DFT results

- tetragonal HfCo2Ga5 [I4/mmm]: DFT (r2SCAN) shortest Co–Ga bond length 2.37 Å, shortest Hf–Ga bond length 2.78 Å
- monoclinic Cu2InSi [P2_1/m]: DFT (r2SCAN) ε2^inter(0.5 eV) 71, ε2^inter(0.75 eV) 49, ε2^inter(1 eV) 41, ε2^inter(1.25 eV) 36, ε2^inter(1.5 eV) 34, ε2^inter(2 eV) 24
- hexagonal HfMn6Ga2Sn4 [P6/mmm]: DFT (r2SCAN) magnetic moment 1.57 Bohr magnetons per atom
- monoclinic V3SBr7 [Cm]: r²SCAN+U+rVV10 energy above the convex hull 28 meV per atom, crystallographic density Dx 4.41 g/cc